First-principles data

An added Ge atom (bonded to 3 N at 2.02 to 2.06 Å; 0.6 Å into the GaN from the interface at the Ga face (0001) of GaN) at a Ga dangling bond (backed by three N) with Ge in place of the Ga (charge 0; 0.6 Å into the GaN from the interface at the Ga face (0001) of GaN) in a stack of Al2SiO5 on GaN(0001) was studied in PBEsol ΔSCF on HSE06 geometries (remark: atoms' shifts narrowly missed their lab check; one small model of the interface), where its difference of the Ge 2p binding energy from that of gaseous GeH4 (the solid's counted from the valence band maximum of GaN, and the gas's from the vacuum level) equals -8.29 eV.